Computed values

Crystal	System	Method	Shortest nonbonded distance from adsorbate H to surface Ru [Å]
CpH adsorbed on Ru(0001), with a full layer of H in fcc hollows	molecularly adsorbed at 0.99 per nm²	r2SCAN+rVV10	3.03